Calculated properties

trigonal KCdSbCl6 (P312), biaxially strained by -1% in the (0001) plane by optPBE-vdW → total energy per atom referenced to zero strain 0.846 meV/atom, mean biaxial stress (tension positive) -0.358 GPa
rhombohedral magnesium cyanamide (R-3m), +1.5% [11-20]/[1-100] shear strain by GGA-PBEsol → total energy per atom referenced to zero strain 0.390 meV/atom, shear stress 0.766 GPa
rhombohedral hafnium diselenide (R-3m), biaxially strained by +1.5% in the (0001) plane by rev-vdW-DF2 → total energy per atom referenced to zero strain 4.547 meV/atom, mean biaxial stress (tension positive) 1.868 GPa
NaAlAsH (P63mc), -1% uniaxial strain along [11-20] by r²SCAN → total energy per atom referenced to zero strain 0.551 meV/atom, tension-positive uniaxial stress -0.957 GPa